DFT results

Compound; Symmetry; Functional; Bulk modulus [GPa]
Ca3 O6 Rh1 Sc1; R3̄c; DFT (r2SCAN); 133
α-Eu₂Mo₃O₁₂; -; DFT (r2SCAN); 65